Calculated properties

wurtzite CoO(0001) with 5.7 bridging OH per nm² (a model of cobalt's native oxide), carrying the product of Ru(dmbd)(CO)3 → Ru(dmbd)(CO)2* + CO, reaction Ru(dmbd)(CO)2* + H2 → Ru(dmbd)(CO)(H2)* + CO, 1.40 nm² of surface per supercell
functional: rev-vdW-DF2//r2SCAN+rVV10
remark: not checked against measurements; a higher saddle may lie on the way; a lower path may exist; other bonds change too; the ligand could probably leave far faster unaided; this method nearly closes the oxide's gap
activation barrier (from the adsorbed state): 1.15 eV
transition-state energy (relative to the separated reactants): 1.08 eV

H-covered Si0.5Ge0.5(100)-(2×1) in which both atoms of every dimer carry one H each, reaction Si-H* + MoOCl4 → Si-Cl* + MoHOCl3, 1.22 nm² of surface per supercell
functional: HSE06-D3(BJ)//r2SCAN+rVV10
remark: r2SCAN+rVV10 missed its lab check on barriers; a higher saddle may lie on the way; a lower path may exist; an electron probably moves on adsorption; its electronic state is in doubt; one random arrangement of the alloy
activation barrier (from the adsorbed state): 0.59 eV

amorphous HfO2 with 6.7 OH per 100 Å² of surface, reaction C2H5S2* → C2H4S + S* + H* at a full inhibitor layer of 1,2-ethanedithiol (bound by ethanedithiol + OH* → C2H5S2* + H2O; 3.3 per nm²), 1.19 nm² of surface per supercell
functional: rev-vdW-DF2//r2SCAN+rVV10
remark: r2SCAN+rVV10 missed its lab check on layers' densities and losses; one patch of a glass that a learned potential made
activation barrier: 2.22 eV
reaction energy (to the adsorbed products): 1.04 eV
reaction energy (to the separated products): 1.75 eV
desorption energy of the gaseous product: 0.72 eV

clean TiN (100) facet, reaction LaCp3 → C15H14La* + H* (by C-H scission, with the H going to the surface's N; LaCp3 = tris(cyclopentadienyl)lanthanum), 1.16 nm² of surface per supercell
functional: RPBE//r2SCAN+rVV10
remark: r2SCAN+rVV10 missed its lab check on barriers
activation barrier (from the adsorbed state): 1.05 eV
transition-state energy (relative to the separated reactants): 1.95 eV

a-Ta2O5 at 4.7 OH nm⁻² with surface-bound O-MoH(C5H5)2* from the Cp2MoH2 + O-H* step with H2 elimination, reaction MoH(C5H5)2* + H2 → MoH2(C5H5)* + CpH, 1.27 nm² of surface per supercell
functional: ωB97M-V//r2SCAN+rVV10
remark: not checked against measurements; one patch of a glass that a learned potential made; the precursor's own reaction is doubtful; the slab has a lower form
activation barrier (from the adsorbed state): 2.42 eV
transition-state energy (relative to the separated reactants): 2.32 eV
reaction energy (from the separated reactants to the adsorbed products): 0.72 eV
reaction energy (from the separated reactants to the separated products): 2.22 eV
reaction energy (from the separated reactants to the separated products, with the surface annealed): 2.04 eV
desorption energy of the gaseous product: 1.49 eV

α-cristobalite SiO2(101) surface with 4.9 Cl atoms per nm², reaction RuO4 → RuO4 (which only trades O with the surface, and is left with no bond to it), 1.63 nm² of surface per supercell
functional: ωB97M-V//r2SCAN+rVV10
remark: r2SCAN+rVV10 missed its lab check on barriers; its electronic state is in doubt
activation barrier (from the adsorbed state): 2.84 eV
transition-state energy (relative to the separated reactants): 2.45 eV

clean Ru(0001) surface, reaction MeSO3H → CH3O3S* + H* (by C-H scission; MeSO3H = methanesulfonic acid), 1.01 nm² of surface per supercell
functional: rev-vdW-DF2//r2SCAN+rVV10
remark: r2SCAN+rVV10 missed its lab check on barriers; a lower, reacted state exists
activation barrier (from the adsorbed state): 0.63 eV

W native oxide, modeled as a-WO3 with 4.1 OH/nm², reaction C2H5O* + H2 → EtOH + H* at a full inhibitor layer of ethanol (bound by EtOH + OH* → C2H5O* + H2O; 3.4 per nm²), 1.46 nm² of surface per supercell
functional: rev-vdW-DF2//r2SCAN+rVV10
remark: r2SCAN+rVV10 missed its lab check on layers' densities and losses; one patch of a glass that a learned potential made
activation barrier (from the adsorbed state): 1.95 eV
transition-state energy (relative to the separated reactants): 1.85 eV
reaction energy (from the separated reactants to the adsorbed products): 1.03 eV
reaction energy (from the separated reactants to the separated products): 1.10 eV
desorption energy of the gaseous product: 0.07 eV